Calculated properties

compound  space group  functional  elastic Debye temperature [K]
CdK$_2$Cs$_2$As$_2$  No. 166  PBEsol  125.5
Li2MgSnSe4  Pc  SevenNet-0 (machine-learned potential)  187.2
AuCu$_3$V$_2$  No. 6  PET-OMat-S (machine-learned potential)  283.4
BiIn$_4$Ag$_2$SbTe$_4$  No. 21  r²SCAN  163.8
RuC$_2$  No. 59  PBEsol  593.1
SrPtCuAl5  Imm2  PBEsol  397.2
orthorhombic IrMoTi3  Cmcm  PBEsol  392.0
PdV  No. 123  r²SCAN  449.9
Hf$_4$NO  No. 14  PBEsol  389.9
In$_9$RbCs$_2$  No. 119  PET-MAD-S 1.6 (machine-learned potential)  161.9
HfNiAs$_2$  No. 62  PBEsol  326.8
LaCaSr$_2$Te$_4$  No. 10  r²SCAN  221.7